monoclinic HfO2 in P21/c, Mo on Hf's site, charge 0, spin 1, about C1 symmetry, nucleus: Hf with 7 O at 2.05 to 2.25 Å, 3.42 Å from the atom with the most spin
functional: DFT-HSE06
remark: hardly checked against measurements for such a metal; the isotropic part lacks core polarization
¹⁷⁷Hf Fermi contact hyperfine interaction: 6.85 MHz
axial part (A∥ − A_iso)/2 of the ¹⁷⁷Hf hyperfine tensor: 0.30 MHz